First-principles data

Se4TiZr (P2/m, no. 10), Se-site N (NSe) (next to 2 Ti and 1 Zr), substitution level 1/16 | r²SCAN (remark: doubtful: it includes the strain energy of another functional's geometry) | substitution energy: 0.8 eV
CoPdZn6 (P4/mmm, no. 123), Pd-site Fe (FePd), substitution level 1/4 | r²SCAN | substitution energy: 1.0 eV
chalcopyrite magnesium silicon arsenide, Si-site Sb (SbSi), substitution level 1/16 | r²SCAN | substitution energy: 1.7 eV
Hf5C3Sn2 (C2/m), P substituting for C (site 2 of 2), 1 in 9 | r2SCAN+D3(BJ)+SOC (remark: doubtful: it includes the strain energy of another functional's geometry) | substitution energy: 0.7 eV
Fe2Nb8PdSb4 (C2, no. 5), Nb-site Hf (HfNb), substitution level 1/16 | rev-vdW-DF2 (remark: doubtful: it includes the strain energy of another functional's geometry) | substitution energy: -0.4 eV
Ti3AlC (Cmcm), Si substituting for C, 1 in 6 | r2SCAN+D3(BJ)-ATM | substitution energy: 2.8 eV
In3Pd12Pt (P4/mmm, no. 123), In-site Ag (AgIn) (site 1 of 2), substitution level 1/6 | r²SCAN | substitution energy: 1.9 eV
AlK3O3 (C2/m, no. 12), Al-site Ge (GeAl), substitution level 1/4 | r2SCAN+rVV10 | substitution energy: 4.5 eV
Y4BiAs2Se (P2/m), Zr substituting for Y (next to 3 As, 2 Bi and 1 Se), 1 in 16 | rev-vdW-DF2 (remark: doubtful: it includes the strain energy of another functional's geometry) | substitution energy: 1.3 eV
silver aluminium selenide (P4_2/m, no. 84), Al-site Cd (CdAl), substitution level 1/8 | MACE-MPA-0+D3(BJ) (machine-learned potential) | substitution energy: 1.3 eV
AlMgZr6 (P4/mmm, no. 123), Al-site Sn (SnAl), substitution level 1/4 | optB88-vdW (remark: doubtful: it includes the strain energy of another functional's geometry) | substitution energy: -0.3 eV
β′-molybdenum(VI) oxide, Mo-site Zr (ZrMo) (site 2 of 2), substitution level 1/8 | r²SCAN | substitution energy: -0.1 eV